DFT results

rev-vdW-DF2 predicts that an adsorbed layer of ethylbenzene (PhEt) molecules on the (10-11) face of Ru (1.59 nm² cell, PhEt: ethylbenzene) has a Φ at 2.5 adsorbates per nm² of 3.45 eV and a mean Bader charge per adsorbate at 2.5 per nm² of -0.58 e. LAK ΔSCF on r²SCAN geometries predicts that a Ga atom (neighbours O at 1.79, 1.83, 1.85 and 1.89 Å; nearest metal Zn at 3.06 Å) in amorphous InGaZnO_x (In/Ga/Zn molar ratio 2/1/1) (defect-free, melt-quenched sample 5) (remark: not checked against measurements; a learned potential made the glass) has a gallium 2p core-level binding energy minus its mean value in the film without defects of -0.28 eV. HSE06 gives Ru incorporated on the Zn sublattice in sphalerite ZnSe a zero-phonon line (ZPL) for electron capture at q = +1 of 1.46 eV, a reorganization energy for electron capture by the q = +1 defect of 0.36 eV, an average phonon energy for electron capture in charge state +1 of 22 meV, a lower-bound Huang-Rhys factor for capture of an electron by the defect with charge +1 of 15.9, a classical barrier for electron capture by multiphonon emission at a center of charge +1 of 0.85 eV and an emission maximum assuming radiative electron capture by a center of charge +1 of 1.10 eV. r²SCAN predicts that Cl interstitial in amorphous InGaZnO4 (cooling rate 3 K/ps) (relative to ½Cl2 with E_F at the conduction band minimum, for a site whose q = -1 configuration is chloride, Cl bridging two Zn atoms at 2.29 and 2.46 Å) (remark: a learned potential made the glass; not checked against measurements; one site in one model) has a defect formation energy, q = -1 of -1.14 eV. r²SCAN molecular dynamics gives the Si PKA in Si3N4 (β-Si3N4 structure, PKA coordinated by 4 N, 182-atom supercell, 0 K, recoil toward a bonded neighbor ~3° off that bond axis, 3° from the direction to a bonded atom, 90° from the c axis, impact parameter 0.1 Å with the N atom 1.7 Å ahead, single trajectory at a PKA energy of 22.6 eV) a potential energy increase ΔU with respect to the ideal lattice after 37.58 fs of 15.72 eV, a potential energy increase ΔU with respect to the ideal lattice after 55.97 fs of 15.73 eV, a potential energy increase ΔU with respect to the ideal lattice after 83.86 fs of 14.90 eV, a potential energy increase ΔU with respect to the ideal lattice after 122.43 fs of 14.82 eV, a potential energy increase ΔU with respect to the ideal lattice after 184.24 fs of 14.10 eV and a potential energy increase ΔU with respect to the ideal lattice after 275.46 fs of 13.09 eV. rev-vdW-DF2 predicts that the reaction Ta(N(CH3)2)4* → Ta(N(CH3)2)3* + N(CH3)2* on N-terminated ε-TaN(10-11) (remark: this method puts whole depositions too far uphill) has an energy change of the surface reaction, each species adsorbed on its own of -1.59 eV. r²SCAN+rVV10//rev-vdW-DF2 predicts that RuCl(CO)3 adsorbed on the Al-terminated RuAl(100) surface (remark: the same calculation in rev-vdW-DF2 missed its lab check; some starts fell apart, so it may be short-lived) has an E_f [Ru(s)/CH4(g)/H2O(g)/HCl(g)/H2(g) references] of 3.43 eV. GGA-PBEsol predicts that Al-site Cl at the [1-10] symmetric tilt Σ3 (111) grain boundary in CsCl-type IrAl (solute coverage of one atom per 0.62 nm²) (remark: not checked against measurements; the fracture surfaces are metastable) has a Δ(2γ_int) per solute atom in the Rice-Wang model, solute at its most stable site on either fracture surface (negative = embrittling) of -3.30 eV. HSE06 predicts that interstitial Zn in wurtzite CdSe (space group P6_3mc, hexagonal) (remark: a further charge may be stable; a lower state may be missing; this method missed its lab check) has a lowest stable charge state q of 0.00 e. rev-vdW-DF2 predicts that CHOH* dissociation into CH* and OH* on the Si/Ti-terminated Ti5Si3(0001) surface (remark: this method missed its lab check; the program warned about an electronic state) has a transition-state energy relative to the adsorbed reactant of 0.13 eV. scalar-relativistic r²SCAN gives the hydrogen–cobalt neutral-atom pair in isolation (ΔE = E_pair − ΣE_atom, lowest electronic state identified) (remark: not checked against measurements; r2SCAN's free Co atom has a configuration that isn't the lowest in CCSD(T)) an interaction energy at a separation of 0.8 Å of 9.393 eV, an interaction energy at a separation of 0.9 Å of 4.431 eV, an interaction energy at a separation of 1 Å of 1.328 eV, an interaction energy at a separation of 1.1 Å of -0.586 eV and an interaction energy at a separation of 1.2 Å of -1.722 eV. r²SCAN+rVV10 predicts that AuMe3(PMe3) adsorbed on bare Cu(111) (molecular adsorption, coverage 0.67 nm⁻²) has a slab deformation energy of 0.02 eV, an adsorbate preparation energy of 0.20 eV, an adsorbate-surface interaction energy E_int at the adsorbed geometry of -1.50 eV and a dispersion component of the adsorption energy from the nonlocal correlation functional of -0.80 eV.